DFT (r2SCAN) gives Pt4Mg3Sc2 (C2/m) a spectral reflectance R(λ) at 450 nm of 45 %, a spectral reflectance R(λ) at 550 nm of 58 %, a spectral reflectance R(λ) at 633 nm of 67 % and a spectral reflectance R(λ) at 650 nm of 67 %. r2SCAN+rVV10 gives VF5 (P212121) a Pugh's ductility index (B/G) of 1.37, a vl of 3.07 km/s, a transverse wave speed cT of 1.87 km/s, an average elastic wave velocity vm of 2.06 km/s, a ΘD of 265 K and a minimum lattice thermal conductivity of 0.70 W/m-K. DFT (r2SCAN) predicts that ordered NiTe0.5Se0.5 (Amm2) has a ρλ along the worst axis of 29.2 ×10⁻¹⁶ Ω m². DFT (r2SCAN) predicts that RhMgGe (Pnma) has a single-crystal elastic constant C44 of 33.5 GPa, a single-crystal elastic constant C55 of 48.1 GPa and a single-crystal elastic constant C66 of 37.6 GPa. r2SCAN+rVV10 predicts that Bi3Ni (Pnma) has a volume per atom of 26 Å^3/atom. DFT (r2SCAN) predicts that Zn2Au2Pd (R-3m) has a ratio of absorption cross-section to particle volume for a small sphere suspended in water at wavelengths of 400 to 700 nm of 26 μm²/μm³ and a ratio of absorption cross-section to particle volume for a small sphere suspended in water at wavelengths of 700 to 1350 nm of 3.0 μm²/μm³. DFT (r2SCAN) gives AgMg3Ca (Cmmm) a real permittivity ε′ at 633 nm of -18 and an imaginary part of the dielectric constant at a wavelength of 633 nm of 11. r2SCAN+U gives Co3CuCa2Sr2O12 (Pm) a Fermi-level DOS projected onto Sr 4d orbitals (per eV per Sr atom) of 0.010, a Fermi-level DOS projected onto Ca 3d orbitals (per eV per Ca atom) of 0.012, a Fermi-level DOS projected onto Cu 3d orbitals (per eV per Cu atom) of 0.47, a Fermi-level DOS projected onto Co 3d orbitals (per eV per Co atom) of 0.13 and a Fermi-level DOS projected onto O 2p orbitals (per eV per O atom) of 0.27. DFT (r2SCAN) gives BaMgZnGa2 (I-4m2) a calculated VBM–CBM gap of 0.0 eV. DFT (r2SCAN) predicts that Al2AuTi2 (P4/mbm) has an average Bader charge of Ti of 1.15 e and an average Bader charge of Au of -2.93 e. DFT (r2SCAN) gives Cu5Zn6 (Immm) a formation energy from the elements of -0.1 eV per atom. DFT (r2SCAN) predicts that InZnMgY (F-43m) has a G of 30.8 GPa, an elastic modulus (E) of 78.8 GPa, a Poisson ratio of 0.28, a density of 5.52 g/cm³, a bulk modulus of 59.4 GPa and a universal elastic anisotropy (AU) of 0.24.